Q: What does r²SCAN with semicore states give for an In atom (bonded to 5 O at 2.01 to 2.21 Å) in low-density amorphous InGaZnO$_4$ (5.53 g/cm³) (defect-free, quenched sample 7) (remark: such values missed their lab check, which had only other elements; a learned potential made the glass)?
A: The C_Q(¹¹⁵In) is 99 MHz.